We ran PBEsol ΔSCF on r²SCAN geometries on a Mo atom (bonded to 1 O at 2.03 Å, 8 Mo at 2.51 to 3.23 Å and 1 Y at 3.56 Å; bonded to the added Y; in the electrode's outer plane) at Y on Hf's site (3.0 Å into the monoclinic HfO2(010) from the electrode's outer plane) in a stack of monoclinic HfO2(010) between Mo(110) electrodes with 5.6 more O per nm² (remark: atoms' shifts narrowly missed their lab check; one small model of the interface; atoms move off their sites) and found that its Mo 3d5/2 CEBE (zero at E<sub>F</sub>, scale calibrated to one measured line) is 227.96 eV, its ΔBE of Mo 3d (reference: mean line inside the electrode, defect absent) is -0.23 eV, its initial-state component of the Mo 3d binding-energy shift, referenced to the average peak position inside the electrode in the defect-free structure is -0.18 eV and its Mo 3d BE shift due to core-hole screening, relative to the mean line inside the electrode with the defect absent is -0.05 eV.